Computed values

Task: estimate the PBE result for SrPd₂Be₂ (Fddd).
Answer: magnetic moment 0.0 μB/atom

Q: What does r2SCAN give for U₂CuGa₃ (Pmm2)?
A: The magnetic moment is 1.0 μB/atom.

Task: estimate the r2SCAN result for LaGd₂Pt₂ (R3̄).
Answer: magnetic moment 0.0 μB/atom

Q: What does r2SCAN+U give for Na₄Mn₃O₈ (F222)?
A: The magnetic moment is 0.6 μB/atom.

Q: What does r2SCAN+rVV10 give for NaBe2F5 (C2)?
A: The magnetic moment is 0.0 μB/atom.

Q: What does r2SCAN give for LaAuOSe (Cmme)?
A: The magnetic moment is 0.0 μB/atom.

Q: What does HSE06 give for Na₃LiRe₄O₁₆ (P1̄)?
A: The magnetic moment is 0.0 μB/atom.

Q: What does r2SCAN+rVV10 give for Ti₂N₂BrF (P2₁/m)?
A: The magnetic moment is 0.0 μB/atom.

Task: estimate the PBEsol result for YPt₄Be₄ (P4/nmm).
Answer: magnetic moment 0.0 μB/atom

Task: estimate the r2SCAN result for Lu₂Mn₃Ir (P6₃/mmc).
Answer: magnetic moment 0.0 μB/atom

Task: estimate the r2SCAN result for Cs₂ZrSb₂ (Ibam).
Answer: magnetic moment 0.0 μB/atom

Task: estimate the PBE result for Li6AlN3 (C2/m).
Answer: magnetic moment 0.0 μB/atom

Task: estimate the r2SCAN result for PtSiSb (P2₁3).
Answer: magnetic moment 0.0 μB/atom

Q: What does r2SCAN+rVV10 give for Cs₃Sb₂Cl₉ (R3m)?
A: The magnetic moment is 0.0 μB/atom.

Q: What does r2SCAN give for CaAgSeF (P4/nmm)?
A: The magnetic moment is 0.0 μB/atom.

Task: estimate the HSE06 result for KLiB₂O₄ (P2₁).
Answer: magnetic moment 0.0 μB/atom